First-principles data

We ran HSE06+D3(BJ) on Pd5SnTe2 (I4/mmm) and found that its calculated band gap Eg is 0.00 eV.